Simulation summary

Crystal; Space group; Theory; E_f [eV atom⁻¹]
half-Heusler MnNiSb; -; r²SCAN; -0.38
BaInAs; Pnma; r2SCAN+rVV10; -1.02